Crystal & Symmetry & Theory & Remark & Calculated onset above band gap [eV] & Onset of direct absorption at 10 per μm [eV] & Direct absorption at 589 nm [per μm] & Efficiency of an ideal solar cell 0.5 μm thick by direct absorption [%] \\
\hline
K$_3$Pm$_2$TbTe$_6$ & No. 12 & r²SCAN+rVV10 shifted to the HSE06 gap & 4f levels left out & 0.86 & 2.84 & 0.00 & 5.4 \\
BiOSe & No. 139 & r²SCAN shifted to the HSE06 gap & - & 0.24 & 1.50 & 17 & 24.9 \\